[DFT-r2SCAN] tetragonal Ir9FeV2 [P4/mmm]: largest sphere-integrated spin magnetic moment = 3.35 Bohr magnetons
[r2SCAN+U] orthorhombic CuAg2O2 [Immm]: largest sphere-integrated spin magnetic moment = 0.59 Bohr magnetons
[DFT-r2SCAN] FeRh3Ir4 [C2/m]: largest sphere-integrated spin magnetic moment = 3.29 Bohr magnetons
[DFT-r2SCAN] Ti2Sb [P4/nmm]: largest sphere-integrated spin magnetic moment = 0.88 Bohr magnetons
[DFT-r2SCAN] orthorhombic Ni2FeTi3 [Cmmm]: largest sphere-integrated spin magnetic moment = 1.71 Bohr magnetons
[DFT-r2SCAN] monoclinic Au6Pd2Cr [C2/m]: largest sphere-integrated spin magnetic moment = 3.69 Bohr magnetons
[r2SCAN+rVV10] Cs2Gd6N2Te7 [C2/m]: largest sphere-integrated spin magnetic moment = 6.91 Bohr magnetons
[DFT-r2SCAN] U4Ru7As6 [Im-3m]: largest sphere-integrated spin magnetic moment = 1.93 Bohr magnetons, energy change from the most favourable altermagnetic order to the most favourable competing order = -40 meV per magnetic atom
[r2SCAN+U] monoclinic V3Zn2MgO8 [C2/m]: largest sphere-integrated spin magnetic moment = 1.42 Bohr magnetons
[r2SCAN+U] In2VF4 [Pbam]: largest sphere-integrated spin magnetic moment = 2.24 Bohr magnetons, energy change from the most favourable altermagnetic order to the most favourable competing order = -4.5 meV per magnetic atom
[DFT-r2SCAN] KLiFe2P2 [P4mm]: largest sphere-integrated spin magnetic moment = 2.57 Bohr magnetons, energy change from the most favourable altermagnetic order to the most favourable competing order = -167 meV per magnetic atom
[DFT-r2SCAN] SrCr2P2 [I4/mmm]: largest sphere-integrated spin magnetic moment = 2.73 Bohr magnetons